We ran r2SCAN meta-GGA on Al segregated at the Σ3 (111)[1-10] symmetric tilt grain boundary in fcc Cu (solute replacing Cu at 2.1 Å from the GB plane, coverage of 1 atom per 0.66 nm²) (remark: this method missed its lab check) and found that its segregation energy from a substitutional site in bulk Cu (negative if bound) is 0.02 eV.